First-principles data

Formula  Case  Theory  Remark  Result
α-cristobalite SiO2(101) with 4.9 single silanols per nm²  band of the O-H stretch of hydrogen-bonded OH bonded to Si (the higher in wavenumber of 2 such; one mode per cell) at the reacting site after the step Hf-O-H* + SiCl4 → Hf-O-SiCl3* + HCl (earlier: HfCl4 binds at O-H and loses Cl as HCl, then H2O replaces the grafted group's Cl with OH, releasing HCl (three times)), 1.6 nm² cell  PBEsol  not checked against measurements; a dipole slope is far from the other methods'; the product may have lower forms; rough, from few k-points  total in-plane IR intensity per cell (both components added) 740 km/mol
(110) face of silicon with one hydrogen atom chemisorbed on each outermost atom  band of the bend of SiH bonded to three Si (6 modes per cell) at the reacting site before the step Si-H* + SiMe3(NMe2) → Si-SiMe3* + HNMe2, 1.3 nm² cell  r2SCAN+rVV10  not checked against measurements; this method's intensities are noisy on Si and Ge, and weak ones by twofold or more  IR intensity per cell with the field normal to the surface 3.4 km/mol
β-Si3N4(0001) with 6.0 NH2 and 6.0 NH per nm²  band of the symmetric N-H stretch of hydrogen-bonded NH2 bonded to Si (the higher in wavenumber of 2 such; 2 modes per cell) at the reacting site after the step N-MoF5* + NH3 → N-MoF4(NH2)* + HF (earlier: MoF6 binds at N-H and loses F as HF; one surface proton had also moved), 1.5 nm² cell  r2SCAN+rVV10  not checked against measurements; the product may have lower forms  IR intensity per cell with the field normal to the surface 16 km/mol
OH-terminated α-Al₂O₃(0001) with 15.3 bridging OH nm⁻²  band of the bend of OH bonded to two Al (mixed with the rock of CH3 bonded to Si; the lower in wavenumber of 2 such; 2 modes per cell) at the reacting site after the step O-H* + SiMe2(NMe2)2 → O-SiMe2(NMe2)* + HNMe2, 1.4 nm² cell  r2SCAN+rVV10  not checked against measurements; the product may have lower forms; less sure, as it couples to atoms that were held  IR intensity per cell with the field normal to the surface 15 km/mol